Simulation summary

According to rVV10, WMo3Se2Te6 (P3m1, no. 156) (-1.2% (0001) biaxial strain) has an electron band mass of 0.75 mₑ.